DFT-PBEsol predicts that N_S-Cl_S in molybdenite (MoS₂) (P6₃/mmc) (2H polytype, lattice parameters from experiment, C3v defect in the 0 charge state) has a mean N–Mo distance (defect N to 3 Mo neighbours) of 1.989 Å.